{"formula": "Al4CO4", "sg": "I-4", "xc": "r2SCAN", "m_h* (harmonic average over directions) [m₀]": 5.230}
{"formula": "In4NSbAs2", "sg": "Pm", "xc": "rMS-RPBEl", "volume per atom [Å3/atom]": 26.7}
{"formula": "ordered TaGe₀.₅Si₁.₅", "sg": "P4/nmm", "xc": "PBEsol", "resistivity ρ at 300 K [micro-ohm cm]": 10.3, "experiment": "TaGe0.5Si1.5 (alloy, P6222): resistivity 73 μΩ cm (298 K)"}
{"formula": "ordered Mg₀.₅Zn₀.₅Se", "sg": "Pmn2₁", "case": "cell parameters taken from MgCdSe₂", "xc": "HSE06", "average nearest-neighbor distance ⟨d_NN⟩ [Å]": 2.550, "average distance from the Zn site to its 4 nearest neighbors [Å]": 2.557}